Calculated properties

According to r2SCAN, Fe2CoPt (P4/mmm) has a magnetization M of 2.12 Bohr magnetons per atom. According to r2SCAN, RaSrHf2O6 (P42/mcm) has an average volume per atom of 14.5 Å3/atom.